{"compound": "reduced-density amorphous InGaZnO4 (ρ = 5.24 g cm⁻³)", "system": "O atom (of a hydroxyl; neighbours Zn at 2.01 Å (which has 4 O), Zn at 2.10 Å (4 O), Zn at 2.19 Å (4 O); H at 0.988 Å; 0.99 Å from the defect) at interstitial H (charge -1; as a hydroxyl; nearest metals Zn at 2.4 Å, Zn at 2.5 Å, Zn at 2.6 Å, In at 3.1 Å and Ga at 3.3 Å)", "method": "r2SCAN", "remark": "such values missed their lab check; a learned potential made the glass; metals trap two of the electrons, and in HSE06 such forms are almost never as stable as charge +1; includes a lasting rearrangement of the glass", "nuclear quadrupole coupling constant C_Q of ¹⁷O [MHz]": -4.69, "electric-field-gradient (EFG) asymmetry η": 0.84}